Calculated properties

DFT-PBEsol run on Mg4BC (No. 156) finished: bulk modulus B = 74 GPa
DFT-PBEsol run on lutetium fluoride (No. 221), H_i[0] defect, supercell of 32 atoms finished: net spin magnetisation per cell = 1 μ_B, largest atomic spin magnetic moment = 0.895 μ_B
DFT-PBEsol run on Si2CGe (No. 8) finished: density of states N(E) averaged over approximately E_F ± 0.4 eV = 0.218 states/eV per atom
DFT-HSE06 run on ordered Hf0.8Zr0.2Co (No. 123) (remark: doubtful) finished: density of states N(E) averaged over approximately E_F ± 0.2 eV = 0.290 states/eV per atom, near-E_F spin polarization = 64.06 %
PET-OMAD-S (machine-learned potential) run on SrIn8 (100) (No. 139), d_slab = 19.6 Å (remark: doubtful: the cells may differ in a second way, such as a distortion that only some of them made, so their differences needn't come from the stated change) finished: E_surf = 0.46 J m-2
DFT-PBEsol run on Co2Ag5Al (P4mm) finished: calculated band gap = 0.00 eV
DFT-r2SCAN run on Ni5Hg (No. 65) (remark: doubtful) finished: V/N = 12.0 Å^3/atom
DFT-r2SCAN run on AgCu8In3 (P3m1), neutral In vacancy (next to 12 Cu and 4 In), 36-atom cell finished: density of states N(E) averaged over approximately E_F ± 0.4 eV = 0.337 states/eV per atom
AM05 run on Zr2Cu3Ga (No. 69) finished: density of states N(E) averaged over approximately E_F ± 0.4 eV = 0.705 states/eV per atom
r²SCAN+rVV10 run on YScIrNi (No. 216), Ir_Y[0] defect, 32-atom supercell, referenced to the pure elements finished: formation energy E_f = 1.97 eV
HISS run on MgVN2 (No. 166) finished: largest atomic spin magnetic moment = 0.908 μ_B
DFT-r2SCAN run on scandium monotelluride (110) (No. 129), d_slab = 5.6 Å finished: work function Φ = 3.66 eV
DFT-HSE06 run on Pb3ZnSTe3 (No. 38) finished: formation energy per atom = -0.45 eV atom⁻¹
DFT-r2SCAN run on Sr2RuRhO6 (No. 148), H_i[0] defect, supercell of 30 atoms finished: largest host-atom relaxation distance = 0.383 Å
DFT (LDA) run on Ga2Al4N3P3 (No. 8), Fe_Ga defect (4-fold site), 1 of 4 replaced (remark: doubtful: the moment doesn't fit the electron count, so bands are partly filled on this k-mesh) finished: net spin magnetisation per cell = 4.545 μ_B, largest atomic spin magnetic moment = 3.602 μ_B
DFT-PBEsol run on Sn2Si4CGe5 (No. 146) finished: formation energy per atom = 0.22 eV atom⁻¹